Computed values

| Formula | System | Functional | Remark | Quadrupole coupling C_Q of ¹⁷O [MHz] |
|---|---|---|---|---|
| amorphous mixed oxide of indium, gallium and zinc in the atomic proportions 2:1:1 | O atom (bonded to 3 In and 1 Zn at 2.04 to 2.16 Å), defect-free, quenched sample 2 | r2SCAN with semicore states | such values missed their lab check; a learned potential made the glass | -3.34 |
| amorphous mixed oxide of indium, gallium and zinc in the atomic proportions 1:3:6 | O atom (bonded to 1 In, 1 Ga and 2 Zn at 1.83 to 2.47 Å), defect-free, quenched sample 1 | LAK on r2SCAN geometries | such values missed their lab check; a learned potential made the glass | 2.68 |